Calculated properties

- Al7P6As (Cm), neutral point defect V_Al (site 4 of 7), 42-atom cell: WC (remark: doubtful) net spin moment of the cell 0.466 μB, largest spin moment on one atom 0.068 μB